Computed values

| crystal | case | functional | remark | result |
|---|---|---|---|---|
| IrCp(CO)2 adsorbed on Ir(100) | - | rev-vdW-DF2 | this method missed its lab check; an adsorbate's ring lies on the surface, and has nearly left its metal | adsorption energy (negative if bound) -4.70 eV; formation energy (against Ir(s), CH4(g), H2O(g) and H2(g)) 5.63 eV |
| PH3 adsorbed on Si-terminated Mo5Si3(110) | - | r²SCAN+rVV10//rev-vdW-DF2 | the same calculation in rev-vdW-DF2 missed its lab check | adsorption energy (negative if bound) -1.56 eV |
| RuO$_{4}$(ads) on NH-precovered Ru(10-15) with a NH areal density of 8.9 × 10^14 cm⁻² | 1.35 nm² cell | optB88-vdW//rev-vdW-DF2 | the same calculation in rev-vdW-DF2 missed its lab check on clean surfaces; the layer rearranges into a higher form than its reference, and a lower one may exist | adsorption energy (negative if bound) -4.47 eV |
| atomic Cl adsorbed on Co/Si-terminated CoSi(100) precovered with 3.2 Me-amd per nm² | 1.56 nm² cell, Me-amd: N,N'-dimethylacetamidinate | r²SCAN+rVV10//rev-vdW-DF2 | the same calculation in rev-vdW-DF2 missed its lab check on clean surfaces; the layer rearranges into a lower form than its reference; the slab's lower magnetic state isn't used | adsorption energy (negative if bound) -3.76 eV |
| SiHCl$_{3}$ adsorbed on a silicon-terminated C54 TiSi$_{2}$(111) surface already carrying 1.7 C$_{6}$H$_{6}$ per square nanometer | 1.82 nm² cell | rev-vdW-DF2 | this method missed its lab check on clean surfaces; an adsorbed state may be short-lived | adsorption energy (negative if bound) -0.52 eV |
| CO adsorbed on Mo(110) precovered with 6.2 Br per nm² | 1.12 nm² cell | optB88-vdW//rev-vdW-DF2 | the same calculation in rev-vdW-DF2 missed its lab check on clean surfaces | adsorption energy (negative if bound) -1.86 eV; change in adsorption energy from the clean surface (positive if weaker) 0.05 eV |
| CH$_{3}$CH$_{2}$CH$_{3}$* on Rh(100) | - | rev-vdW-DF2 | this method missed its lab check | adsorption energy (negative if bound) -0.44 eV; formation energy (against CH4(g) and H2(g)) 0.90 eV |
| HCOOH adsorbed on bare Si0.5Ge0.5(100), with buckled dimers (p(2×2)) | coverage 0.82 per nm², intact | rev-vdW-DF2//r²SCAN+rVV10 | the same calculation in r2SCAN+rVV10 missed its lab check; one random arrangement of the alloy | adsorption energy (negative if bound) -0.98 eV |
| atomic N adsorbed on bare InAs(110) | coverage 0.64 per nm² | r²SCAN+rVV10 | this method missed its lab check; a bond of the surface opens | adsorption energy (negative if bound) -2.78 eV; adsorption energy (against half a free N2 molecule) 2.01 eV |
| HBr adsorbed on a bare GaSb(110) slab | coverage 0.63 per nm², intact | rev-vdW-DF2//r²SCAN+rVV10 | the same calculation in r2SCAN+rVV10 missed its lab check; at best metastable, as a reacted form is lower in r2SCAN+rVV10 | adsorption energy (negative if bound) -0.28 eV |
| acetylacetone (enol) adsorbed on bare amorphous HfO2 | coverage 0.84 per nm², intact | r²SCAN+rVV10 | not checked against measurements; one small patch, and a learned potential made the glass; at best metastable, as a reacted form is lower in r2SCAN+rVV10 | adsorption energy (negative if bound) -2.39 eV |
| MoF$_{6}$ adsorbed on Si-terminated tetragonal MoSi$_{2}$(112) precovered with 6.5 CH$_{3}$ per nm² | 1.24 nm² cell | r²SCAN+rVV10//rev-vdW-DF2 | the same calculation in rev-vdW-DF2 missed its lab check on clean surfaces; the surface itself rearranges; the layer rearranges into a higher form than its reference, and a lower one may exist; the layer has a lower arrangement that the search missed; may include a further rebuilding of the surface | adsorption energy (negative if bound) -1.44 eV |